Calculated properties

formula	space group	functional	remark	magnetic moment per atom [μB per atom]
Ba4NiCoN4	P4/mmm	DFT (PBE)	-	0.00
Si2O3I2	P321	DFT (PBE)	-	0.00
Sr3Cu2H9	P-3m1	DFT (r2SCAN)	-	0.00
TiFe6Ge6	P6/mmm	DFT (r2SCAN)	-	0.00
CdMnOF2	P-1	r²SCAN+U	-	0.00
Sr4Be3Si3F2	R3m	DFT (r2SCAN)	-	0.00
ScSbO4	P21/c	DFT (PBE)	-	0.00
Cs2NiSb2	Cmcm	DFT (r2SCAN)	-	0.00
Na4LiAlSe4	I-4	DFT (r2SCAN)	-	0.00
NaZnP	P4/nmm	DFT (PBE)	-	0.00
RbNa2AuSi4	I4/mcm	r²SCAN+rVV10	-	0.00
CsMnTiBr6	P3m1	r²SCAN+U+rVV10	the magnetic order is undecided	0.00